Computed values

compound, space group, system, functional, remark, result, lab value
triclinic CaSb2F12, "P-1, No. 2", "2D sheet, 1L", HSE06+D3, -, conduction band minimum below the vacuum level 4.95 eV, -
hexagonal Sr2Zn2HgAl, "P-6m2, No. 187", -, MS2, -, D(E) averaged from about 0.4 eV below to about 0.4 eV above E_F 0.613 states/eV per atom, -
tetragonal Ag2Cu3, "P4_2/m, No. 84", "neutral silver on the copper site (AgCu) (next to 6 Ag and 6 Cu), 30 atoms/cell", r2SCAN meta-GGA, -, mean outward NN displacement Δr around the defect 0.055 Å; largest host-atom relaxation distance 0.076 Å, -
monoclinic Hg2Zn3S4Se, "Cm, No. 8", "antimony substituting for sulfur (SbS) (site 3 of 4), 1 in every 20 substituted", r2SCAN+D3(BJ)-ATM+SOC, doubtful: it includes the strain energy of another functional's geometry, substitutional energy 2.62 eV, -
Be8HfZr3, Fmmm, -, OFR2, -, D(E) averaged from about 0.4 eV below to about 0.4 eV above E_F 0.649 states/eV per atom, -
tetragonal AgAlSnTe4, "I-4, No. 82", "neutral tellurium monovacancy (VTe), 35 atoms/cell", PBEsol+D3(BJ), -, computed widest gap in the density of states around E_F 0.359 eV; computed gap between the highest occupied and lowest unoccupied levels 0.359 eV, -
tetragonal La2YNi, "P4mm, No. 99", "platinum substituting for nickel (PtNi), 1 in every 8 substituted", BEEF-vdW, -, D(E) averaged from about 0.4 eV below to about 0.4 eV above E_F 1.347 states/eV per atom, -
orthorhombic Ni6Cu5Al, "Immm, No. 71", -, PBEsol+DMFT, -, largest lasting magnetic moment of any d shell in the paramagnetic regime 0.179 μB; largest instantaneous d-shell moment m_inst 0.982 μB; quasiparticle mass enhancement 1/Z 1.621, -
rhombohedral RbMoBr6, "R-3m, No. 166", -, PET-OMat-S (machine-learned potential), -, average volume per atom 35.9 Å³/atom, -
trigonal TiV3In2C2, "P3m1, No. 156", "tantalum substituting for titanium (Ta_Ti), 1 in every 4 substituted", mBEEF, -, D(E) averaged from about 0.4 eV below to about 0.4 eV above E_F 0.607 states/eV per atom, -
w-BN, "P6_3mc, No. 186", "platinum substituting for boron (PtB), 1 in every 24 substituted", LMBJ, -, computed widest gap in the density of states around E_F 3.137 eV; computed gap between the highest occupied and lowest unoccupied levels 0.000 eV, "undoped BN (hexagonal, P63/mmc): band gap 6.4 eV (approximate)"
tetragonal Hf2MnIr(110) slab, "P4/mmm, No. 123", slab thickness = 11.2 Å, r2SCAN meta-GGA, -, D(E) averaged from about 0.2 eV below to about 0.2 eV above E_F 0.374 states/eV per atom; spin polarization ratio near the Fermi energy -22.44 %; maximum atom-resolved spin moment 3.858 μB, -
tetragonal Ta2MnAu9, "P4/mmm, No. 123", -, DFT (PBEsol), -, magnetization M 0.43 μB per atom, -
monoclinic Sn2Ge4Te3S3, "Pm, No. 6", -, DFT (PBEsol), -, SnGe2Te3–SnGe2S3 mixing energy (P21/m endmembers as reference) 16.11 meV atom⁻¹, -
hexagonal SrCaPd4Sn2, "P-6m2, No. 187", "barium substituting for calcium (BaCa), 1 in every 4 substituted", WC, doubtful: it includes the strain energy of another functional's geometry, substitutional energy 0.63 eV, -
orthorhombic Y2MnFe3Ge4, "C222, No. 21", -, r2SCAN meta-GGA, doubtful: it includes the strain energy of another functional's geometry, YMn2Ge2–YFe2Ge2 mixing energy (I4/mmm endmembers as reference) -37.20 meV atom⁻¹, -
tetragonal PdCuAl2, "P4/mmm, No. 123", "neutral copper on the palladium site (CuPd), vs. pure elements, 32 atoms/cell", rMS-RPBEl, doubtful: it includes the strain energy of another functional's geometry, defect formation energy 1.54 eV, -
WC-type ZrSe(11-20) slab, "P-6m2, No. 187", slab thickness = 10.6 Å, HSE06 hybrid DFT, doubtful: it includes the strain energy of another functional's geometry, surface energy σ 1.59 J m⁻², -
tetragonal SrIr2Si2(100) slab, "P4/nmm, No. 129", slab thickness = 8.3 Å, DFT (PBEsol), -, surface energy σ 1.49 J m⁻², -
PtNi3O6, R3, "neutral Pt-on-Ni antisite (site 3 of 3), 40-atom cell", r2SCAN meta-GGA, -, mean outward NN displacement Δr around the defect -0.023 Å; largest host-atom relaxation distance 0.111 Å, -
tetragonal Cr4Al, "I4/m, No. 87", -, DFT-LDA, doubtful: it includes the strain energy of another functional's geometry, enthalpy of formation -0.06 eV atom⁻¹, -
SrCa5Zn4, P4/mmm, "(110) surface, 5.2 Å film", r2SCAN meta-GGA, doubtful, D(E) averaged from about 0.2 eV below to about 0.2 eV above E_F 0.818 states/eV per atom, -
trigonal Ba3Sc2WO9, "P-3m1, No. 164", "neutral oxygen monovacancy (VO) (next to 1 W), vs. pure elements, 30 atoms/cell", r2SCAN+D3(BJ)-ATM, -, defect formation energy 6.46 eV, -
monoclinic InAlS3, "C2/m, No. 12", "neutral aluminum self-interstitial (Al_i), vs. pure elements, 30 atoms/cell", r2SCAN+D3(BJ), -, defect formation energy -1.15 eV, -